Task: estimate the LAK with a full core hole on r2SCAN geometries result for an O atom (neighbours Ga at 1.90 Å (which has 4 O), Ga at 1.95 Å (4 O), Zn at 2.09 Å (4 O), In at 2.31 Å (4 O); 2.86 Å from the defect) at an O vacancy (charge +2; the missing O was bonded to 1 In and 2 Ga; nearest metals In at 2.1 Å, Ga at 2.6 Å, Ga at 2.6 Å, In at 3.3 Å and Zn at 3.4 Å) in low-density amorphous InGaZnO$_{4}$ (5.53 g/cm³) (spectral broadening 1 eV, measured ZnO peak used as the energy calibration standard) (remark: not checked against measurements; a learned potential made the glass).
Answer: O K-edge absorption cross section at the 1st of 2 peaks 1.51 Mb and oxygen K-edge photoabsorption cross section at peak 2 of 2 0.56 Mb

Q: What does LAK with a full core hole on r2SCAN geometries give for an O atom (neighbours Ga at 1.85 Å (which has 4 O), Ga at 1.87 Å (4 O), Zn at 2.00 Å (3 O), Zn at 2.43 Å (4 O); 3.48 Å from the defect) at an O vacancy (charge 0; the missing O was bonded to 2 Ga and 1 Zn; nearest metals Ga at 1.4 Å, Zn at 1.8 Å, Ga at 2.1 Å, Ga at 3.3 Å and Zn at 3.3 Å) in amorphous GaZnO_x (Ga/Zn = 1/1) (spectral broadening 1 eV, measured ZnO peak used as the energy calibration standard) (remark: not checked against measurements; a learned potential made the glass)?
A: The absorption cross-section at the only O K-edge peak is 1.17 Mb.

Task: estimate the LAK with a full core hole on r2SCAN geometries result for an O atom (neighbours In at 2.14 Å (which has 6 O), In at 2.15 Å (7 O), In at 2.19 Å (6 O), In at 2.26 Å (5 O)) in amorphous InZnO_x (In/Zn = 5/1) (non-defective cell, melt-quench realization 6, spectrum broadened by 1 eV, photon energies calibrated using the experimental ZnO peak) (remark: not checked against measurements; a learned potential made the glass).
Answer: O K-edge absorption cross section at the 1st of 2 peaks 1.16 Mb and oxygen K-edge photoabsorption cross section at peak 2 of 2 0.92 Mb

Q: What does r2SCAN with a full core hole give for an O atom (of a hydroxyl; neighbours In at 2.09 Å (which has 6 O), Ga at 2.15 Å (5 O), In at 2.29 Å (6 O); H at 0.978 Å; 0.98 Å from the defect) at interstitial H (charge +1; as a hydroxyl; nearest metals Ga at 2.5 Å, In at 2.6 Å, Ga at 2.7 Å, In at 2.9 Å and Ga at 2.9 Å) in amorphous phase of In-Ga-Zn-O with 2:3:1 cation stoichiometry (spectral broadening 1 eV, measured ZnO peak used as the energy calibration standard) (remark: not checked against measurements; a learned potential made the glass)?
A: The O K-edge absorption cross section at the 1st of 2 peaks is 1.08 Mb and the oxygen K-edge photoabsorption cross section at peak 2 of 2 is 1.12 Mb.

Task: estimate the r2SCAN with a full core hole result for an O atom (neighbours In at 2.12 Å (which has 6 O), In at 2.16 Å (5 O), In at 2.20 Å (7 O), In at 2.27 Å (6 O)) in amorphous InGaO_x (In/Ga = 2/1) (non-defective cell, melt-quench realization 2, spectrum broadened by 1 eV, photon energies calibrated using the experimental ZnO peak) (remark: not checked against measurements; a learned potential made the glass).
Answer: O K-edge absorption cross section at the 1st of 3 peaks 1.09 Mb, oxygen K-edge photoabsorption cross section at peak 2 of 3 0.88 Mb and O K-edge XANES intensity at the top of peak 3 of 3 (as a cross section) 0.39 Mb

Task: estimate the LAK with a full core hole on r2SCAN geometries result for an O atom (neighbours Ga at 1.82 Å (which has 4 O), Ga at 1.85 Å (4 O), Zn at 2.22 Å (5 O)) in amorphous phase of In-Ga-Zn-O with 1:4:1 cation stoichiometry (non-defective cell, melt-quench realization 5, spectrum broadened by 1 eV, photon energies calibrated using the experimental ZnO peak) (remark: not checked against measurements; a learned potential made the glass).
Answer: O K-edge absorption cross section at the 1st of 3 peaks 1.24 Mb, oxygen K-edge photoabsorption cross section at peak 2 of 3 1.31 Mb and O K-edge XANES intensity at the top of peak 3 of 3 (as a cross section) 0.53 Mb

Q: What does r2SCAN with a full core hole give for an O atom (neighbours Ga at 1.80 Å (which has 4 O), Ga at 1.85 Å (5 O), Ga at 1.88 Å (5 O)) in amorphous GaZnO_x (Ga/Zn = 5/1) (non-defective cell, melt-quench realization 4, spectrum broadened by 1 eV, photon energies calibrated using the experimental ZnO peak) (remark: not checked against measurements; a learned potential made the glass)?
A: The O K-edge absorption cross section at the 1st of 3 peaks is 0.83 Mb, the oxygen K-edge photoabsorption cross section at peak 2 of 3 is 0.99 Mb and the O K-edge XANES intensity at the top of peak 3 of 3 (as a cross section) is 0.80 Mb.

Task: estimate the r2SCAN with a full core hole result for an O atom (neighbours In at 2.10 Å (which has 5 O), In at 2.14 Å (5 O), In at 2.18 Å (5 O); 2.86 Å from the defect) at an O vacancy (charge +2; the missing O was bonded to 4 In; nearest metals In at 2.2 Å, In at 2.4 Å, In at 2.7 Å, In at 2.7 Å and In at 3.3 Å) in amorphous InGaO_x (In/Ga = 3/1) (spectral broadening 1 eV, measured ZnO peak used as the energy calibration standard) (remark: not checked against measurements; a learned potential made the glass; includes a lasting rearrangement of the glass).
Answer: O K-edge absorption cross section at the 1st of 3 peaks 0.90 Mb, oxygen K-edge photoabsorption cross section at peak 2 of 3 0.73 Mb and O K-edge XANES intensity at the top of peak 3 of 3 (as a cross section) 0.78 Mb

Task: estimate the r2SCAN with half a core hole result for an O atom (neighbours Zn at 1.96 Å (which has 4 O), Zn at 1.98 Å (4 O), In at 2.14 Å (5 O), In at 2.46 Å (5 O); 3.73 Å from the defect) at an O vacancy (charge +2; the missing O was bonded to 5 Zn; nearest metals Zn at 2.0 Å, Zn at 2.1 Å, Zn at 2.1 Å, Zn at 2.5 Å and Zn at 2.5 Å) in amorphous InZnO_x (In/Zn = 1/2) (spectral broadening 1 eV, measured ZnO peak used as the energy calibration standard) (remark: not checked against measurements; a learned potential made the glass; includes a lasting rearrangement of the glass).
Answer: O K-edge absorption cross section at the 1st of 2 peaks 0.87 Mb and oxygen K-edge photoabsorption cross section at peak 2 of 2 1.09 Mb

Task: estimate the r2SCAN with half a core hole result for an O atom (neighbours Ga at 1.84 Å (which has 5 O), Ga at 1.92 Å (5 O), In at 2.07 Å (5 O)) in amorphous InGaO_x (In/Ga = 1/5) (non-defective cell, melt-quench realization 1, spectrum broadened by 1 eV, photon energies calibrated using the experimental ZnO peak) (remark: not checked against measurements; a learned potential made the glass).
Answer: O K-edge absorption cross section at the 1st of 3 peaks 1.10 Mb, oxygen K-edge photoabsorption cross section at peak 2 of 3 0.93 Mb and O K-edge XANES intensity at the top of peak 3 of 3 (as a cross section) 0.82 Mb

Q: What does r2SCAN with a full core hole give for an O atom (neighbours Ga at 1.81 Å (which has 4 O), Zn at 1.99 Å (4 O), Zn at 2.00 Å (4 O), Zn at 2.20 Å (5 O)) in amorphous GaZnO_x (Ga/Zn = 1/5) (non-defective cell, melt-quench realization 1, spectrum broadened by 1 eV, photon energies calibrated using the experimental ZnO peak) (remark: not checked against measurements; a learned potential made the glass)?
A: The O K-edge absorption cross section at the 1st of 2 peaks is 1.11 Mb and the oxygen K-edge photoabsorption cross section at peak 2 of 2 is 0.34 Mb.

Q: What does r2SCAN with half a core hole give for an O atom (neighbours Ga at 1.98 Å (which has 5 O), Zn at 2.02 Å (6 O), In at 2.22 Å (5 O), In at 2.30 Å (6 O)) in amorphous phase of In-Ga-Zn-O with 2:1:3 cation stoichiometry (non-defective cell, melt-quench realization 3, spectrum broadened by 1 eV, photon energies calibrated using the experimental ZnO peak) (remark: not checked against measurements; a learned potential made the glass)?
A: The O K-edge absorption cross section at the 1st of 4 peaks is 0.78 Mb, the oxygen K-edge photoabsorption cross section at peak 2 of 4 is 1.07 Mb, the O K-edge XANES intensity at the top of peak 3 of 4 (as a cross section) is 0.86 Mb and the O K-edge absorption cross section at the 4th of 4 peaks is 0.65 Mb.

Q: What does r2SCAN with half a core hole give for an O atom (of a hydroxyl; neighbours Zn at 1.96 Å (which has 4 O), Zn at 2.06 Å (4 O), In at 2.22 Å (6 O); H at 0.984 Å; 0.98 Å from the defect) at interstitial H (charge +1; as a hydroxyl; nearest metals Zn at 2.4 Å, Zn at 2.4 Å, In at 2.7 Å, In at 2.9 Å and Ga at 3.0 Å) in amorphous In-Ga-Zn oxide (In:Ga:Zn = 3:1:1) (1 eV broadening, energy scale calibrated to ZnO's measured peak) (remark: not checked against measurements; a learned potential made the glass)?
A: The O K-edge absorption cross section at the 1st of 2 peaks is 1.54 Mb and the oxygen K-edge photoabsorption cross section at peak 2 of 2 is 0.59 Mb.

Q: What does r2SCAN with half a core hole give for an O atom (neighbours Ga at 1.94 Å (which has 5 O), Zn at 1.94 Å (4 O), In at 2.03 Å (5 O)) in amorphous phase of In-Ga-Zn-O with 3:2:1 cation stoichiometry (non-defective cell, melt-quench realization 3, spectrum broadened by 1 eV, photon energies calibrated using the experimental ZnO peak) (remark: not checked against measurements; a learned potential made the glass)?
A: The O K-edge absorption cross section at the 1st of 3 peaks is 1.23 Mb, the oxygen K-edge photoabsorption cross section at peak 2 of 3 is 0.84 Mb and the O K-edge XANES intensity at the top of peak 3 of 3 (as a cross section) is 0.82 Mb.